DFT results

With DFT (r2SCAN), we obtain for cleavage through a sheet of interstitial Cu in the (111) plane of Si (space group Fd-3m) (1.95 Cu per nm² or 1 per 4 primitive cells of the plane, neutral cell, cut between atomic planes 2.36 Å apart) a rigid-body separation energy E_sep at a crack opening of 0.25 Å of 0.244 J m⁻², a rigid-body separation energy E_sep at a crack opening of 0.45 Å of 0.616 J m⁻², a rigid-body separation energy E_sep at a crack opening of 0.52 Å of 0.756 J m⁻², a rigid-body separation energy E_sep at a crack opening of 0.65 Å of 1.016 J m⁻², a rigid-body separation energy E_sep at a crack opening of 0.9 Å of 1.481 J m⁻² and a rigid-body separation energy E_sep at a crack opening of 1.4 Å of 2.217 J m⁻².
Calculations on decohesion at a (0001) layer of interstitial hydrogen atoms in hexagonal ruthenium (Ru) (space group P6₃/mmc, hexagonal) (1 H per 4 primitive in-plane unit cells (planar density 3.95 × 10¹⁴ cm⁻²), electrically neutral cell, fracture plane between layers initially 2.13 Å apart) with DFT (r2SCAN) yield a rigid-body separation energy E_sep at a crack opening of 0.25 Å of 0.440 J m⁻², a rigid-body separation energy E_sep at a crack opening of 0.45 Å of 1.114 J m⁻², a rigid-body separation energy E_sep at a crack opening of 0.52 Å of 1.365 J m⁻², a rigid-body separation energy E_sep at a crack opening of 0.65 Å of 1.830 J m⁻², a rigid-body separation energy E_sep at a crack opening of 0.9 Å of 2.666 J m⁻² and a rigid-body separation energy E_sep at a crack opening of 1.4 Å of 3.914 J m⁻².